Calculations on a neutral Li vacancy (11-fold site) in orthorhombic Li2Sr2CTe in Pmn21, no. 31 (24-atom cell, from the pure elements) with revPBE (remark: doubtful: it includes the strain energy of another functional's geometry) yield a formation energy of 0.90 eV.
With PBE+D3(BJ), we obtain for a neutral Ti vacancy in trigonal ZrTiS4 in P-3m1, no. 164 (24-atom cell, from the pure elements) a formation energy of 7.57 eV.
With AM05, we obtain for a neutral Mg vacancy (next to 1 S and 3 Se) in trigonal MgZnSSe in P3m1, no. 156 (48-atom cell, from the pure elements) (remark: doubtful: it includes the strain energy of another functional's geometry) a formation energy of 4.79 eV.
Calculations on a neutral O vacancy in delafossite CuInO2 in R-3m (28-atom cell, from the pure elements) with MACE-MPA-0 (machine-learned potential) yield a formation energy of 4.20 eV.
With PET-OMat-S (machine-learned potential), we obtain for a neutral N vacancy (next to 4 Ga) in orthorhombic InGa3N2As2 in Amm2, no. 38 (32-atom cell, from the pure elements) a formation energy of 1.06 eV.
With MACE-MPA-0 (machine-learned potential), we obtain for a neutral Ag vacancy in rhombohedral AgCu3O2 in R-3m, no. 166 (24-atom cell, from the pure elements) a formation energy of -0.12 eV.
Calculations on a neutral Hf-on-Zr antisite (next to 3 C and 3 N) in trigonal HfZr2CN2 in P3m1, no. 156 (24-atom cell, from the pure elements) with GGA-PBEsol yield a formation energy of -0.12 eV.
With revTPSS, we obtain for a neutral Cu vacancy in orthorhombic Ti2CuAl in Cmmm, no. 65 (32-atom cell, from the pure elements) (remark: doubtful: it includes the strain energy of another functional's geometry) a formation energy of 2.22 eV.
Calculations on a neutral Ga vacancy in calcite-type GaBO3 in R-3c (40-atom cell, from the pure elements) with r²SCAN yield a formation energy of 11.02 eV.
Calculations on a neutral H interstitial in BiF5 in I4/m (24-atom cell, Bi-rich) with PET-OMat-S (machine-learned potential) (remark: doubtful: it includes the strain energy of another functional's geometry) yield a formation energy of -2.09 eV.
With GGA-PBEsol, we obtain for a neutral Mg-on-Li antisite in hexagonal LiMg7 in P-6m2, no. 187 (under +0.5% of biaxial strain in the (0001) plane, 48-atom cell, Li-rich) a formation energy of 0.10 eV.
Calculations on a neutral As-on-Ni antisite (next to 3 As and 3 Se) in Ni4As3Se5 in R3 (24-atom cell, from the pure elements) with WC (remark: doubtful: it includes the strain energy of another functional's geometry) yield a formation energy of 1.90 eV.
Calculations on a neutral Al vacancy in GaAlNP in Pmm2 (32-atom cell, from the pure elements) with GGA-PBE yield a formation energy of 3.75 eV.
Calculations on a neutral Sb vacancy (next to 3 Al and 1 In) in rhombohedral InAlSb2 in R3m, no. 160 (28-atom cell, from the pure elements) with GGA-PBE (remark: doubtful: it includes the strain energy of another functional's geometry) yield a formation energy of 2.66 eV.
With r²SCAN, we obtain for a neutral Ga vacancy in In3GaPSb3 in Amm2 (32-atom cell, from the pure elements) (remark: doubtful) a formation energy of 2.28 eV.
Calculations on a neutral Ti-on-W antisite in cubic TiW in Pm-3m, no. 221 (32-atom cell, Ti-rich) with GGA-PBEsol yield a formation energy of -0.05 eV.
With GGA-PBE, we obtain for a neutral Ga-on-Al antisite (site 3 of 3) in GaAl5N6 in R3 (48-atom cell, from the pure elements) a formation energy of 1.94 eV.
With GGA-PBE, we obtain for a neutral Sn-on-Ge antisite in tetragonal Sn3Ge in P-4m2, no. 115 (under -1.6% of biaxial strain in the (001) plane, 32-atom cell, Ge-rich) a formation energy of -0.10 eV.
With MACE-MPA-0 (machine-learned potential), we obtain for a neutral Si vacancy (next to 1 Mo, 5 Si and 4 W) in orthorhombic W2MoSi6 in Fmmm, no. 69 (27-atom cell, from the pure elements) a formation energy of 1.97 eV.
With GGA-PBEsol, we obtain for a neutral Ge-on-Pd antisite (site 1 of 2) in orthorhombic PdNiGe in Pmn21, no. 31 (24-atom cell, from the pure elements) a formation energy of 1.72 eV.
With LDA, we obtain for a neutral In-on-Ga antisite (site 1 of 2) in AlInGa2S6 in R3 (30-atom cell, from the pure elements) a formation energy of 0.06 eV.
Calculations on the neutral Sn self-interstitial in monoclinic Zr2Sn2S7Se in Cm, no. 8 (24-atom cell, from the pure elements) with SevenNet-l3i5 (machine-learned potential) yield a formation energy of -0.43 eV.
Calculations on a neutral interstitial H atom in trigonal BiTeI (bismuth telluride iodide) in P3m1, no. 156 (27-atom cell, from the pure elements) with PBE+D3 (remark: doubtful: it includes the strain energy of another functional's geometry) yield a formation energy of 1.11 eV.
Calculations on a neutral Si vacancy in β-silicon carbide (54-atom cell, C-rich) with AM05 (remark: doubtful: it includes the strain energy of another functional's geometry) yield a formation energy of 7.35 eV.